Simulation summary

## BiAt (#12), Bi-site Te (Te_Bi) (5-fold site), 1 in 12
MS0 results
remark: doubtful: the moment doesn't fit the electron count, so bands are partly filled on this k-mesh
computed HOMO-LUMO energy gap ΔEHL: 0.000 eV

## Al7As2Sb5 (#8), neutral vacancy on the Al sublattice (V_Al) (site 7 of 7), 42-atom cell
HISS results
computed HOMO-LUMO energy gap ΔEHL: 0.000 eV

## CrBO4 (I-4), neutral B interstitial, 30-atom cell
DFT-HSE06 results
computed HOMO-LUMO energy gap ΔEHL: 1.320 eV
total magnetization of the cell: 8 μB
largest atomic spin magnetic moment: 2.946 μB

## Cd3HgZn2Te6 (P3m1), neutral Cd vacancy (site 3 of 3), 36-atom cell
DFT (LDA) results
computed HOMO-LUMO energy gap ΔEHL: 0.000 eV

## Hf2Se3 (#11), neutral vacancy on the Se sublattice (V_Se) (5-fold site), 30-atom cell
DFT-HSE06 results
remark: doubtful: the step to a band edge, which was taken from another method's bands, may not hold here
computed HOMO-LUMO energy gap ΔEHL: 0.080 eV

## SiSn (Pmm2), C substituting for Sn (site 4 of 6), 8.33% C
DFT-PBEsol results
computed HOMO-LUMO energy gap ΔEHL: 0.000 eV

## CsH4MnO2F4 (#15), neutral vacancy on the F sublattice (V_F) (site 2 of 2), 24-atom cell
DD-RSH-CAM results
computed HOMO-LUMO energy gap ΔEHL: 7.018 eV
total magnetization of the cell: 9 μB
largest atomic spin magnetic moment: 4.693 μB

## CuSiO3 (Pmma), Ge substituting for Cu, 1 in 6
DD-r2SCANH results
remark: not the ground state
computed HOMO-LUMO energy gap ΔEHL: 4.704 eV
total magnetization of the cell: 5 μB
largest atomic spin magnetic moment: 0.792 μB

## vanadium monoselenide (VSe) (#63), vanadium-site Hf (Hf_V), 1 in 16
DFT-PBEsol results
remark: doubtful: the moment doesn't fit the electron count, so bands are partly filled on this k-mesh
computed HOMO-LUMO energy gap ΔEHL: 0.000 eV

## CuGa2AsSe2 (#119), Se-site Cl (Cl_Se), 1 in 10
DFT-r2SCAN results
computed HOMO-LUMO energy gap ΔEHL: 0.000 eV

## HgAs2 (#164)
DFT-HSE06 results
computed HOMO-LUMO energy gap ΔEHL: 0.000 eV

## Rb2TlInO4 (#10), neutral vacancy on the Rb sublattice (V_Rb) (site 2 of 2), 32-atom cell
PBE0 results
computed HOMO-LUMO energy gap ΔEHL: 0.000 eV
total magnetization of the cell: 1 μB
largest atomic spin magnetic moment: 0.166 μB

## Ge7S3SeTe3 (#1), Ge-site C (C_Ge) (site 3 of 7), 1 in 14
DFT-PBEsol results
computed HOMO-LUMO energy gap ΔEHL: 0.000 eV

## wurtzite-derived zinc silicon nitride, Zn-site Ta (Ta_Zn), 1 in 8
DFT-HSE06 results
computed HOMO-LUMO energy gap ΔEHL: 0.574 eV

## LiVF6 (C2/m), O substituting for F (site 2 of 2), 16.7% O
DFT-HSE06 results
computed HOMO-LUMO energy gap ΔEHL: 2.834 eV
total magnetization of the cell: 1 μB
largest atomic spin magnetic moment: 0.894 μB

## ordered CdS0.2Te0.8 (#8), Cd-site Tl (Tl_Cd) (site 1 of 5), 1 in 15
HSE06+D3(BJ) results
computed HOMO-LUMO energy gap ΔEHL: 0.000 eV

## Si7Ge3Sn4 (#1), neutral Sn on the Ge site (Sn_Ge) (next to 4 Sn), 28-atom cell
DFT-HSE06 results
computed HOMO-LUMO energy gap ΔEHL: 0.116 eV

## Sn2GeSi11 (Cm), neutral Si vacancy (site 11 of 11), 42-atom cell
DFT (LDA) results
remark: doubtful: the moment doesn't fit the electron count, so bands are partly filled on this k-mesh
computed HOMO-LUMO energy gap ΔEHL: 0.000 eV

## anatase TiO2 (I41/amd), As substituting for O, 1 in 20
DFT-PBEsol results
computed HOMO-LUMO energy gap ΔEHL: 0.371 eV

## GdPS (#62), S-site Se (Se_S) (site 2 of 2), 1 in 16
DFT-PBEsol results
computed HOMO-LUMO energy gap ΔEHL: 0.152 eV

## In2Ga2As3Sb (#25)
SCAN+rVV10 results
computed HOMO-LUMO energy gap ΔEHL: 0.022 eV

## 3R-gallium selenide, Ga-site Zr (Zr_Ga) (site 1 of 2), 1 in 14
HSE06+D3(BJ) results
computed HOMO-LUMO energy gap ΔEHL: 0.759 eV
total magnetization of the cell: 1 μB
largest atomic spin magnetic moment: 0.589 μB

## ordered Ge0.5625Si0.4375 (#160), Ge-site C (C_Ge) (site 6 of 9), 1 in 27
GFN1-xTB (tight binding) results
computed HOMO-LUMO energy gap ΔEHL: 0.000 eV

## LaAsS (#62), S-site P (P_S), 1 in 8
rVV10 results
computed HOMO-LUMO energy gap ΔEHL: 0.000 eV